Simulation summary

*CH2CHC(O)CHCHCHCH → *CH2CHC(O)CHCHCHC + *H over Ni(111); optB88-vdW//rev-vdW-DF2 (remark: not checked against measurements; close to its periodic image, so may depend on the cell's size); ΔE of reaction with adsorbates at infinite separation: 0.01 eV
I atom transfer from adsorbed TaI3 to the Si-terminated TaSi2(10-12) surface, leaving TaI2*; optB88-vdW//rev-vdW-DF2 (remark: this method puts whole depositions too far uphill; the surface itself rearranges); ΔE of reaction with adsorbates at infinite separation: -0.15 eV
a-SiO2 with an OH site density of 4.1 sites/nm², reaction O-H* + MoCl5 → O-MoCl4* + HCl at a full inhibitor layer of butylphosphonic acid (bound by BuPO3H2 + OH* → PC4H10O3* + H2O; 3.4 per nm²), lateral cell area: 1.45 nm²; HSE06-D3(BJ)//r²SCAN+rVV10 (remark: not checked against measurements; one patch of a glass that a learned potential made; the slab has a lower form); overall energy change of reaction from isolated reactants to isolated products: 0.53 eV
amorphous Si3N4 with 4.3 NH2 and 4.3 NH per nm², reaction N-H* + HfCl4 → N-HfCl3* + HCl (first ligand exchange), 1.16 nm² slab cell; r²SCAN+rVV10 (remark: not checked against measurements; its edge-sharing tetrahedra may be unusually reactive; one patch of a glass that a learned potential made); reaction energy after desorption of the gaseous product, relative to the separated reactants: -0.58 eV; reaction energy excluding product desorption (separated reactants to adsorbed products): -0.99 eV; desorption energy of the gaseous product: 0.41 eV